Simulation summary

When Hf₆GaAs₂ (P6̄2m, #189) is calculated with r2SCAN, the unscreened plasma energy of free electrons is 2.40 eV, the least unscreened plasma energy over polarisations is 1.57 eV, the lowest plasmon is 18.38 eV, the sunlight absorbed by an opaque piece is 45 %, the daylight through a 10 nm film is 19 % and the width of hyperbolic range is 0.00 eV.

We ran r2SCAN on ZrPd₅As (P4/mmm, #123) and found that its unscreened plasma energy of free electrons is 2.83 eV, its sunlight absorbed by an opaque piece is 44 %, its daylight through a 10 nm film is 15 %, its width of hyperbolic range is 0.00 eV and its mean interband ε2 from 800 to 2500 nm is 28.

We ran r2SCAN on Sc₂AgZn₁₆ (R3m, #160) and found that its unscreened plasma energy of free electrons is 3.86 eV, its lowest plasmon is 12.44 eV, its sunlight absorbed by an opaque piece is 36 %, its daylight through a 10 nm film is 17 %, its width of hyperbolic range is 0.00 eV and its mean interband ε2 from 800 to 2500 nm is 48.

When K₃MnRe₂O₉ (P3̄m1, #164) is calculated with r2SCAN+U, the unscreened plasma energy of free electrons is 2.05 eV, the least unscreened plasma energy over polarisations is 1.59 eV, the lowest plasmon is 1.08 eV, the width of clear window above plasmon is 0.00 eV, the sunlight absorbed by an opaque piece is 78 % and the daylight through a 10 nm film is 89 %.

We ran r2SCAN on Hf2Cu3Au (P4mm) and found that its unscreened plasma energy of free electrons is 3.30 eV, its least unscreened plasma energy over polarisations is 2.58 eV, its lowest plasmon is 11.87 eV, its sunlight absorbed by an opaque piece is 48 %, its daylight through a 10 nm film is 21 % and its width of hyperbolic range is 0.00 eV.

When Sr₂Cu₄Zn₅ (C2/m, #12) is calculated with r2SCAN, the unscreened plasma energy of free electrons is 4.20 eV, the least unscreened plasma energy over polarisations is 3.50 eV, the lowest plasmon is 10.75 eV, the plasmonic quality −ε1/ε2 at 633 nm is 1.3, the sunlight absorbed by an opaque piece is 26 % and the daylight through a 10 nm film is 35 %.

We ran r2SCAN on Sc₂AsSe (Pmmn, #59) and found that its unscreened plasma energy of free electrons is 4.16 eV, its least unscreened plasma energy over polarisations is 3.30 eV, its lowest plasmon is 1.41 eV, its width of clear window above plasmon is 0.00 eV, its sunlight absorbed by an opaque piece is 58 % and its daylight through a 10 nm film is 54 %.

When ZnZr₄N₂S (P6̄m2, #187) is calculated with r2SCAN, the unscreened plasma energy of free electrons is 2.90 eV, the least unscreened plasma energy over polarisations is 2.63 eV, the lowest plasmon is 16.06 eV, the plasmonic quality −ε1/ε2 at 633 nm is 0.28, the sunlight absorbed by an opaque piece is 41 % and the daylight through a 10 nm film is 28 %.

When Y2NiPt3In2 (P3m1) is calculated with r2SCAN, the unscreened plasma energy of free electrons is 4.47 eV, the least unscreened plasma energy over polarisations is 3.69 eV, the lowest plasmon is 12.51 eV, the plasmonic quality −ε1/ε2 at 633 nm is 0.49, the sunlight absorbed by an opaque piece is 39 % and the daylight through a 10 nm film is 35 %.

We ran r2SCAN on Y2RhIr (Fm-3m) and found that its unscreened plasma energy of free electrons is 4.06 eV, its lowest plasmon is 10.84 eV, its plasmonic quality −ε1/ε2 at 633 nm is 0.81, its sunlight absorbed by an opaque piece is 37 %, its daylight through a 10 nm film is 46 % and its mean interband ε2 from 800 to 2500 nm is 46.

When CaPt₂Si₃ (C2/m, #12) is calculated with r2SCAN, the unscreened plasma energy of free electrons is 3.57 eV, the least unscreened plasma energy over polarisations is 1.59 eV, the lowest plasmon is 17.96 eV, the sunlight absorbed by an opaque piece is 43 %, the daylight through a 10 nm film is 24 % and the width of hyperbolic range is 0.00 eV.

We ran r2SCAN on TaPdB (Cmcm, #63) and found that its unscreened plasma energy of free electrons is 4.62 eV, its least unscreened plasma energy over polarisations is 2.79 eV, its lowest plasmon is 19.21 eV, its sunlight absorbed by an opaque piece is 44 %, its daylight through a 10 nm film is 20 % and its width of hyperbolic range is 0.00 eV.

When Ti2CuGe2 (C2/m) is calculated with r2SCAN, the unscreened plasma energy of free electrons is 2.89 eV, the least unscreened plasma energy over polarisations is 2.55 eV, the lowest plasmon is 17.55 eV, the sunlight absorbed by an opaque piece is 47 %, the daylight through a 10 nm film is 26 % and the width of hyperbolic range is 0.00 eV.

We ran r2SCAN on AgAu3In (P21/m) and found that its unscreened plasma energy of free electrons is 7.13 eV, its least unscreened plasma energy over polarisations is 6.14 eV, its plasmonic quality −ε1/ε2 at 633 nm is 2.0, its sunlight absorbed by an opaque piece is 20 %, its daylight through a 10 nm film is 36 % and its width of hyperbolic range is 0.00 eV.

We ran r2SCAN on Ta₄NiSi (P4/mcc, #124) and found that its unscreened plasma energy of free electrons is 2.56 eV, its least unscreened plasma energy over polarisations is 2.11 eV, its lowest plasmon is 20.90 eV, its sunlight absorbed by an opaque piece is 42 %, its daylight through a 10 nm film is 18 % and its width of hyperbolic range is 0.00 eV.

We ran r2SCAN on Ba₂Cu₂In (Cmmm, #65) and found that its unscreened plasma energy of free electrons is 4.05 eV, its least unscreened plasma energy over polarisations is 3.25 eV, its lowest plasmon is 8.74 eV, its plasmonic quality −ε1/ε2 at 633 nm is 0.35, its sunlight absorbed by an opaque piece is 40 % and its daylight through a 10 nm film is 36 %.